Calculations on ZnAu2GeS4 (Pmn2_1, no. 31) with SCAN (remark: doubtful: it includes the strain energy of another functional's geometry) yield a formation energy per atom of -0.32 eV per atom.
With DFT-r2SCAN, we obtain for U2N2Te (P-3m1, no. 164) a formation energy per atom of -1.61 eV per atom.